{"formula": "Sr2SSe", "sg": "R3m", "xc": "WC", "remark": "doubtful: it includes the strain energy of another functional's geometry", "energy relative to the P4/mmm structure [meV/atom]": 75.41}
{"formula": "L12 NiAu3", "xc": "HSEsol", "remark": "doubtful: it includes the strain energy of another functional's geometry", "energy relative to the P4/mmm structure [meV/atom]": 49.97}
{"formula": "Nb3In", "sg": "Cmmm", "xc": "LDA", "remark": "doubtful: it includes the strain energy of another functional's geometry", "energy relative to the P4/mmm structure [meV/atom]": 68.71}
{"formula": "low-pressure Mg3BN3", "xc": "PET-OMat-S (machine-learned potential)", "energy relative to the P4/mmm structure [meV/atom]": -53.49}
{"formula": "ScHfN2", "sg": "R-3m", "xc": "RPA@r2SCAN", "energy relative to the P4/mmm structure [meV/atom]": 6.92}
{"formula": "BaSrTe2", "sg": "R-3m", "xc": "PET-MAD-S 1.6 (machine-learned potential)", "energy relative to the P4/mmm structure [meV/atom]": -17.58}
{"formula": "TaPt", "sg": "R-3m", "xc": "HSE12s", "remark": "doubtful: it includes the strain energy of another functional's geometry", "energy relative to the P4/mmm structure [meV/atom]": 348.6}
{"formula": "TaNbMo2", "sg": "F-43m", "xc": "RPA@r2SCAN", "energy relative to the P4/mmm structure [meV/atom]": 68.08}
{"formula": "TaAu3", "sg": "P-6m2", "xc": "LDA", "remark": "doubtful: it includes the strain energy of another functional's geometry", "energy relative to the P4/mmm structure [meV/atom]": 71.40}
{"formula": "Ni2CuAl", "sg": "I4/mmm", "xc": "HSE06", "remark": "doubtful: it includes the strain energy of another functional's geometry", "energy relative to the P4/mmm structure [meV/atom]": -5.28}
{"formula": "Nb3Ru", "sg": "Fm-3m", "xc": "HSE06", "remark": "doubtful: it includes the strain energy of another functional's geometry", "energy relative to the P4/mmm structure [meV/atom]": 26.38}
{"formula": "Ta3In", "sg": "Cmmm", "xc": "LDA", "remark": "doubtful: it includes the strain energy of another functional's geometry", "energy relative to the P4/mmm structure [meV/atom]": 52.86}
{"formula": "Ta3Ru", "sg": "Pm-3n", "xc": "PET-MAD-S 1.6 (machine-learned potential)", "energy relative to the P4/mmm structure [meV/atom]": 17.13}
{"formula": "TaRh", "sg": "Cmcm", "xc": "LDA", "remark": "doubtful: it includes the strain energy of another functional's geometry", "energy relative to the P4/mmm structure [meV/atom]": 44.99}
{"formula": "MgZnO2", "sg": "R-3m", "xc": "WC", "remark": "doubtful: it includes the strain energy of another functional's geometry", "energy relative to the P4/mmm structure [meV/atom]": 5.78}